DFT results

Zr4Mg2Tb2NaB10 [P-3m1, no. 164] by r2SCAN+rVV10 -> mean atomic volume 14 Å3/atom
1T-silicon ditelluride by r2SCAN+D4 -> mean atomic volume 28 Å3/atom
Np16Zr16C31 [R3m], no spin by DFT (r2SCAN) -> mean atomic volume 14 Å3/atom
Mn2Ni3Sn2 intermetallic [P-4m2, no. 115] by DFT (r2SCAN) -> mean atomic volume 15 Å3/atom
InAsSe3 [P21/m, no. 11] by r2SCAN+rVV10 -> mean atomic volume 25 Å3/atom
nickel osmium silicide Ni24OsSi7 [Pm-3m, no. 221] by DFT (r2SCAN) -> mean atomic volume 11 Å3/atom
tungsten boride W3B4 [P-4m2, no. 115] by DFT (r2SCAN) -> mean atomic volume 10 Å3/atom
GaClF2 [P-1, no. 2] by HSE06+D3 -> mean atomic volume 18 Å3/atom